[HSE06 on r2SCAN geometries] amorphous In-Ga-Zn oxide (In:Ga:Zn = 10:1:1), In atom (bonded to 5 O at 1.99 to 2.26 Å), defect-free, quenched sample 4 (remark: such values missed their lab check, which had only other elements; a learned potential made the glass): quadrupole coupling C_Q of ¹¹⁵In = -279 MHz
[RPBE on rescaled r2SCAN geometries] TiN (Fm-3m), free-standing 0.63 nm diameter [111] nanowire, 24 atoms per repeat, as Ti12N12, 300 K, current along the wire (remark: not checked against measurements): ballistic conductance (Fermi level shifted by -0.2 eV) = 2.34 G₀, ballistic conductance (Fermi level shifted by -0.1 eV) = 3.12 G₀, ballistic conductance (Fermi level shifted by +0.1 eV) = 2.22 G₀, ballistic conductance (Fermi level shifted by +0.2 eV) = 1.90 G₀
[ωB97M-V/C-PCM//B3LYP-D4] the aqueous cleavage of the Si-N bond of Si(OH)3-NHBH2 (a cluster model of SiBN) by water (helped by H3PO4), 3 further explicit waters, etchant at 1 mol/L, direct path with no adduct (remark: this method missed its lab check; the change with temperature is unreliable; ωB97M-V's Si-N barriers are far below those from measured etch rates): log10 of the Eyring rate per bond in s⁻¹ (80 °C, 1 mol/L of etchant) = -2.6, log10 of the Eyring rate per bond in s⁻¹ (160 °C, 1 mol/L of etchant) = -1.5
[B2GP-PLYP-D3(BJ)//ωB97X-D3(BJ)] gaseous Sb(SiMe3)2, name: bis(trimethylsilyl)antimony (remark: not checked against measurements; a ground state's spin is unsure): adiabatic ionization energy = 7.14 eV